First-principles data

substitutional B at a site 1.2 Å below the Rh(110) surface, off-site relaxation of B / RPBE on rescaled rev-vdW-DF2 geometries (remark: the same calculation in rev-vdW-DF2 missed its lab check on pure metals) / E_form(B_Rh) with respect to BH3(g) − 3/2 H2(g) and solid Rh: -0.80 eV / segregation energy ΔE_seg referenced to a like site 5.2 Å beneath the surface (negative values favour this site): -0.82 eV
(112) slab of tetragonal MoSi2 with one Pd atom substituted at the Mo site 5.0 Å below its Si-terminated surface / r2SCAN+rVV10 on rescaled rev-vdW-DF2 geometries (remark: the same calculation in rev-vdW-DF2 missed its lab check on pure metals) / Pd-for-Mo substitution energy vs. solid palladium and molybdenum: 1.99 eV
substitutional Br at the Ti site 4.7 Å below the Si-terminated C54-TiSi2(111) surface, lattice constants ordered a < b < c, bromine displaced from the site upon relaxation / r2SCAN+rVV10 on rescaled rev-vdW-DF2 geometries (remark: the same calculation in rev-vdW-DF2 missed its lab check on pure metals; the clean surface is partly reconstructed) / formation energy of substitutional Br on the Ti site relative to HBr(g) − 1/2 H2(g) and Ti(s): 6.48 eV
single P-for-Ru substitution 2.1 Å under the mixed Al–Ru termination of RuAl(110) / RPBE on rescaled rev-vdW-DF2 geometries (remark: the same calculation in rev-vdW-DF2 missed its lab check on pure metals) / E_form(P_Ru) with respect to PH3(g) − 3/2 H2(g) and solid Ru: 0.46 eV / segregation energy ΔE_seg referenced to a like site 4.2 Å beneath the surface (negative values favour this site): -0.70 eV
NiSi(111) slab with one O atom substituted at the Ni site 0.5 Å below its Ni/Si-terminated surface, lattice constants ordered b < a < c, oxygen displaced from the site upon relaxation / BEEF-vdW on rescaled rev-vdW-DF2 geometries (remark: the same calculation in rev-vdW-DF2 missed its lab check on pure metals) / substitution energy E_sub with μ_O = E(H2O) − E(H2) in the gas phase and μ_Ni from FM bulk Ni: 0.21 eV
W in place of one Si atom in the top plane of the Si-terminated CoSi2(111) surface, W relaxes off the site / r2SCAN+rVV10 on rescaled rev-vdW-DF2 geometries (remark: the same calculation in rev-vdW-DF2 missed its lab check on pure metals; the thin clean slab is slightly more stable with its upper planes slid) / W-for-Si substitution energy vs. solid tungsten and silicon: 1.50 eV / segregation energy ΔE_seg referenced to a like site 6.1 Å beneath the surface (negative values favour this site): 0.53 eV
Al_Ru in the outermost atomic layer of Ru(0001) / r2SCAN+rVV10 on rescaled rev-vdW-DF2 geometries (remark: the same calculation in rev-vdW-DF2 missed its lab check on pure metals) / Al-for-Ru substitution energy vs. solid aluminum and ruthenium: -1.82 eV / segregation energy ΔE_seg referenced to a like site 4.2 Å beneath the surface (negative values favour this site): -1.18 eV
As in place of one Mo atom 5.2 Å below the Mo(111) surface / r2SCAN+rVV10 on rescaled rev-vdW-DF2 geometries (remark: the same calculation in rev-vdW-DF2 missed its lab check on pure metals) / E_form(As_Mo) with respect to AsH3(g) − 3/2 H2(g) and solid Mo: 0.05 eV